Simulation summary

Crystal	Space group	Functional	Remark	net magnetic moment μ [μB per atom]
Tl2Hg3Ge2Se8	C2	r²SCAN+rVV10	-	0.00
B2Be2CaO6	Fddd, no. 70	DFT (r2SCAN)	-	0.00
Gd5KS6	P-3m1, no. 164	DFT (r2SCAN)	-	0.60
MoNiP2	P63/mmc	DFT (r2SCAN)	-	0.00
FeNb2Si2	P4/mbm, no. 127	DFT (r2SCAN)	-	0.00
AsBO3	R3c, no. 161	r²SCAN+D4	-	0.00
TlSbSe2	P-1	DFT (r2SCAN)	-	0.00
PbPtRbTl3	Pmm2, no. 25	hybrid DFT (HSE06)	-	0.00
AlF6Lu	Fm-3m, no. 225	DFT (r2SCAN)	-	0.00
Ba2YCu3O8	P4/mmm	DFT (r2SCAN)	-	0.00
LaLiO6Ti2	Pmmm, no. 47	DFT (r2SCAN)	-	0.00
LaCoH3	Cmcm	DFT-PBEsol	-	0.00
AsCr4O16Sb3	Immm, no. 71	r²SCAN+U	-	0.00
GdPd6Bi	P4/mmm	DFT (r2SCAN)	-	0.00
Co3Fe14Lu2	R-3m, no. 166	DFT (r2SCAN)	-	2.18
InLiMgO3	Imm2, no. 44	hybrid DFT (HSE06)	-	0.00
La2Na2Se5Sn	Cm, no. 8	r²SCAN+rVV10	-	0.00
AuCs2F6Fe	I4/mmm, no. 139	r²SCAN+U	-	0.00
L21 Au2InMn	-	DFT (r2SCAN)	the magnetic order is undecided	1.07
FeF4	P21/c	DFT (r2SCAN)	-	0.00
H3KLi2O3	Ama2, no. 40	r²SCAN+rVV10	-	0.00
AlAu2Lu	Fm-3m, no. 225	DFT (r2SCAN)	-	0.00
Tl3TaSe4 (thallium tantalum selenide)	I-43m, no. 217	hybrid DFT (HSE06)	-	0.00
AlBBaO4	P63, no. 173	DFT (r2SCAN)	-	0.00
CaCuNi4	P-6m2, no. 187	DFT (r2SCAN)	-	0.30
K2NaO4V	C2/m, no. 12	DFT (r2SCAN)	-	0.00
Gd2Re3Ru	P63/mmc, no. 194	DFT (r2SCAN)	-	2.27
BiLa3Se3	Cc, no. 9	r²SCAN+rVV10	-	0.00
CaNi2Ge2	I4/mmm	DFT (r2SCAN)	-	0.00
F12P2Ra	P-1, no. 2	r²SCAN+rVV10	-	0.00
KBiCu2O4	P4/mmm	r²SCAN+rVV10	-	0.00
BeHf3Ir3Si2	P-62m, no. 189	DFT (r2SCAN)	-	0.00